When sphalerite zinc(II) selenide (110) (d$_{slab}$ = 10.1 Å) is calculated with AM05 (remark: doubtful: it includes the strain energy of another functional's geometry), the E$_{surf}$ is 0.40 J/m^2. When it is measured, the surface energy is 0.6 J/m² ((110) face, fracture energy, fracture experiments). When In$_{3}$P$_{2}$Sb (space group I-4m2) is calculated with HSE06, the calculated E$_{g}$ (direct) is 0.719 eV. We ran r²SCAN on Nb$_{3}$TaAsP$_{3}$ (space group Cm) and found that its volume is 16.3 A^3/atom. We ran PBE on the (010) surface of Na2ZnGeO4 (space group C2/m) (6.1 Å film) and found that its EA is 2.88 eV. We ran PBEsol on the (001) surface of B20 CoSi (space group P213) (8.8 Å film) and found that its E$_{surf}$ is 2.25 J/m^2. We ran PBEsol on an atomically thin sheet of CdI2-type hafnium disulphide (thickness of 5 layers) and found that its EA is 5.39 eV. When Ga substituting for Sn (site 2 of 2) in SnO2 (space group Cmmm) (under -2.4% of biaxial strain in the (110) plane, 1 in 8) is calculated with r²SCAN (remark: doubtful: it includes the strain energy of another functional's geometry), the energy of substitution is 2.01 eV. We ran r²SCAN+rVV10 on RuNi (110) (space group P4/mmm) (d$_{slab}$ = 10.9 Å) (remark: doubtful: it includes the strain energy of another functional's geometry) and found that its E$_{surf}$ is 3.17 J/m^2. When PbZrO$_{3}$ (lead zirconium oxide) (space group P4mm) is calculated with PBE, the mean clamped-ion dielectric constant is 6.019, the n$_{∞}$ (orientational average) is 2.453 and the birefringence (n$_{e}$ − n$_{o}$) is -0.074. When PbZrO3 (Pbam) is measured, the electronic permittivity is 4.8 and the refractive index is 2.2 (at 589 nm, greatest principal value). When the (11-20) surface of SrAgAs (space group P63/mmc) (6.7 Å film) is calculated with r²SCAN, the VBM depth below vacuum is 4.06 eV. When TaCrC$_{2}$ (space group R-3m) is calculated with MACE-MPA-0 (machine-learned potential), the volume is 9.7 A^3/atom. When an atomically thin sheet of MnCdCl$_{4}$ is calculated with PBEsol (remark: doubtful), the electron effective mass m* is 1.00 m_0. We ran PBEsol on Ti$_{8}$C$_{3}$N (space group C222) and found that its volume is 12.8 A^3/atom. When a neutral Se-on-W antisite in a sheet of WSe2 (36-atom cell) is calculated with PW91, the VBM depth below vacuum is 4.79 eV. We ran PBEsol on a neutral As-on-P antisite in In2PAs (space group P3m1) (36-atom cell, from the pure elements) and found that its defect formation energy is 0.01 eV. We ran MACE-MPA-0 (machine-learned potential) on a neutral vacant germanium site ($\mathrm{Va_{Ge}}$) (4-fold site) in Ge$_{4}$SnSiN$_{8}$ (space group R3m) (28-atom host supercell, chemical potentials taken from the elemental phases) and found that its defect formation energy is 5.97 eV. We ran PET-OMAD-S (machine-learned potential) on Zn$_{4}$Cd$_{4}$Mg$_{2}$TeS$_{9}$ (space group R3m) (distant dopant pair) (remark: doubtful: the cells may differ in a second way, such as a distortion that only some of them made, so their differences needn't come from the stated change) and found that its pair binding energy (negative = bound) is -0.468 eV. When Re substituting for W in ZrWS3Se (space group P3m1) (1 in 4) is calculated with rev-vdW-DF2, the unit-cell parameter a is 3.380 Å, the c-axis lattice parameter is 12.43 Å, the mean dopant-site bond length (CN = 6) is 2.445 Å and the volume change per atom is -0.414 %. When the (11-20) facet of NaLaO$_{2}$ (sodium lanthanum oxide) (space group R-3m) (d$_{slab}$ = 5.5 Å) is calculated with PBEsol, the E$_{surf}$ is 1.20 J/m^2. When Ga$_{2}$InAu$_{2}$ (0001) (space group P6$_{3}$/mmc) (d$_{slab}$ = 19.7 Å) is calculated with PBEsol (remark: doubtful), the N(E) within ~0.2 eV of E$_{F}$ is 0.412 states/eV per atom. When L10 AuPd is calculated with PBEsol, the volume is 15.9 A^3/atom. We ran PBEsol on germanium incorporated on the aluminum sublattice ($\mathrm{Ge_{Al}}$) (site 2 of 3) in Al$_{3}$GaO$_{6}$ (space group R3) (1 in every 12 substituted) and found that its unit-cell parameter a is 4.870 Å, its c-axis lattice parameter is 13.18 Å, its mean dopant-site bond length (CN = 6) is 2.050 Å and its volume change per atom is 1.975 %. We ran HSE06@PBE on Cd$_{2}$MgC$_{3}$N$_{6}$ (010) (space group C2/m) (d$_{slab}$ = 10.3 Å) and found that its calculated energy gap is 3.39 eV. We ran rVV10 on Te substituting for Br (2-fold site) in Mo2SBr2 (space group Cmcm) (1 in 12) (remark: doubtful: the moment doesn't fit the electron count, so bands are partly filled on this k-mesh) and found that its total spin magnetic moment of the cell is 0.746 μB and its maximum atom-resolved spin moment is 0.213 μB.